Simulation summary

DFT-r2SCAN gives neutral V$_\text{S}$ in Rh$_{3}$InPbS$_{2}$ (space group R$\bar{3}$m, #166) (28-atom cell) a density of states within about 0.4 eV of the Fermi level of 0.379 states/eV per atom.
rev-vdW-DF2 gives a neutral Hf vacancy (11-fold site) in Hf5Sb3 (space group Fmmm) (32-atom cell) a density of states within about 0.4 eV of the Fermi level of 0.573 states/eV per atom.
DFT-HSE06 gives Mo$_\text{Zr}$ in ZrTiTe$_{4}$ (space group P2/m, #10) (1 in 4) a density of states within about 0.4 eV of the Fermi level of 0.193 states/eV per atom, a spin polarisation near the Fermi level of 11.48 %, a net spin moment of the cell of 2.842 μB and a largest spin moment on one atom of 2.271 μB.
v2-sregTM gives a neutral H interstitial in SrMg5 (space group P6/mmm) (72-atom cell) a density of states within about 0.4 eV of the Fermi level of 0.564 states/eV per atom.
DFT-r2SCAN predicts that Se_S (site 3 of 4) in Nb2ReS8Ta (space group Imm2, No. 44) (1 in every 16 substituted) (remark: doubtful: the cells may differ in a second way, such as a distortion that only some of them made, so their differences needn't come from the stated change) has a density of states within about 0.4 eV of the Fermi level of 0.346 states/eV per atom.
BEEF-vdW gives Pt$_{3}$TeS$_{2}$Se$_{3}$ (space group Cm, #8) a density of states within about 0.4 eV of the Fermi level of 0.233 states/eV per atom.
DFT-r2SCAN predicts that Li$_\text{Cu}$ (site 3 of 8) in PdCu$_{19}$ (space group P4/mmm, #123) (5.26% Li) has a density of states within about 0.4 eV of the Fermi level of 0.299 states/eV per atom.
optB88-vdW predicts that Ti$_{2}$NbPd$_{8}$ (space group C2/m, #12) has a density of states within about 0.4 eV of the Fermi level of 0.604 states/eV per atom.
DFT-r2SCAN predicts that Ba$_{3}$GaO$_{5}$ (space group I4/mcm, #140) has a density of states within about 0.4 eV of the Fermi level of 1.035 states/eV per atom.
DFT-PBEsol predicts that Mg$_{9}$CdAu$_{6}$ (space group P1, #1) (middle pair) (remark: doubtful) has a density of states within about 0.4 eV of the Fermi level of 0.320 states/eV per atom and an interaction energy of the pair (negative for attraction) of 0.120 eV.
DFT-HSE06 predicts that MgY$_{2}$N (space group P6$_{3}$/mmc, #194) has a density of states within about 0.4 eV of the Fermi level of 0.727 states/eV per atom.
DFT (LDA) predicts that La$_\text{Ca}$ in CaGa$_{4}$ (space group I4/mmm, #139) (1 in 9) has a density of states within about 0.4 eV of the Fermi level of 0.263 states/eV per atom.